Task: estimate the r2SCAN meta-GGA result for Na solute in orthorhombic RhSi (space group Pnma) (chemical-potential range limited by precipitation of the pure elements or by vacancies forming spontaneously, without other compounds as competing phases) (remark: not checked against measurements).
Answer: Q_int (equilibrium, Rh-rich, from the most stable site) 3.98 eV and Q_int (equilibrium, Si-rich, from the most stable site) 3.59 eV